Computed values

[GGA-PBEsol] ordered Ge0.4Sn0.6 (space group R3m), +1.5% (0001) biaxial strain: theoretical bandgap = 0.0 eV
[TASK] Pb5S5SeSn (space group P3m1): hole effective mass mh* harmonically averaged over directions = 0.217 m₀
[DFT-LDA] AuNi2Sn (space group I4/mmm): formation enthalpy = -0.2 eV atom⁻¹
[HSE06+D3(BJ)] ordered InSiTe0.5S2.5 (space group Cm): B0 = 39 GPa
[vdW-DF-C09] LaSi3 (space group Pmmn): DOS near EF (about ±0.2 eV) = 0.474 states/eV per atom
[GGA-PBEsol] AlGa2Mn6Si3 (space group Immm): D_calc = 6.753 g/cm^3, average nearest-neighbour interatomic distance = 2.516 angstrom, unit-cell parameter a = 3.725 angstrom, length of lattice vector b = 6.821 angstrom, lattice parameter c = 11.23 angstrom, average bond length from Al to its 12 closest atoms = 2.562 angstrom
[r2SCAN meta-GGA] AgScZn2 (space group Fm-3m): unit-cell parameter a = 6.398 angstrom, D_calc = 7.193 g/cm^3, average nearest-neighbour interatomic distance = 2.770 angstrom
[HSE06 hybrid DFT] Ba2CuSi (space group R3m): mean atomic volume = 38 Å3/atom
[MACE-MPA-0 (machine-learned potential)] Ta3MoGa2C2 (space group P3m1): mean atomic volume = 14 Å3/atom
[r2SCAN+D3(BJ)-ATM] sodium zirconium chloride (Na2ZrCl6) (space group I4/m) (remark: doubtful): hole effective mass mh* harmonically averaged over directions = 2.012 m₀
[r2SCAN meta-GGA] Ni3In (space group Pm-3m): min. optical phonon freq. at Γ (imag. as negative) = 137.9 cm-1
[HSE06+D3(BJ)] TiSn3S4Se4 (space group P3m1): theoretical Eg (direct) = 0.964 eV